crystal, symmetry, theory, theoretical bandgap energy [eV], expt.
K2Ti2S5, C2/c, hybrid DFT (HSE06), 2.17, -
MgCr3(SO4)6, R3, hybrid DFT (HSE06), 1.07, -
C6H8N4, Pna21, hybrid DFT (HSE06), 2.12, -
Sr2Mg2Pd, #15, DFT (r2SCAN), 0.00, -
Ba2SrCa, P2/m, DFT (r2SCAN), 0.00, -
SrNiPdAs2, #119, hybrid DFT (HSE06), 0.00, -
Ba2Ir3SbO12, C2, DFT (r2SCAN), 0.17, -
SiO2 (silica), #148, hybrid DFT (HSE06), 7.44, "SiO2 (quartz, P3121): band gap 9.0 eV (approximate)"
Ti2Ta2Nb5, P-1, DFT (r2SCAN), 0.00, -
LiTl3F6, #225, hybrid DFT (HSE06), 4.31, -
TcOF2, Pnna, hybrid DFT (HSE06), 2.56, -
LiTlAg2Br6, R3, hybrid DFT (HSE06), 1.39, -